Computed values

TASK run on interstitial H near the Al2O3/Al0.25Ga0.75N(0001) interface, z = 4.8 Å into the a-Al2O3 from interface 1, Al0.25Ga0.75N Ga face (0001) against amorphous Al2O3, coordination 1 O (q = +1) and 1 Al (q = -1) (remark: one site in one model; the same calculation in HSE06 missed its lab check) finished: +1/-1 CTL relative to the Al0.25Ga0.75N VBM = 2.79 eV